First-principles data

BaMnP (P4/nmm, #129), As(P), on 1 of 8 sublattice sites | HISS (remark: doubtful: it relaxed to a cell whose proportions differ from the given one's by over 8%) | DOS within ~0.4 eV of EF: 0.299 states/eV per atom | electron spin polarization in an energy window around EF: -33.98 % | net spin magnetisation per cell: 32.49 μ_B | largest local magnetic moment (spin contribution): 4.418 μ_B
(100) potassium tin tribromide surface (Cmcm, #63), film thickness 4.3 Å | HSE06 | computed energy band gap: 3.1 eV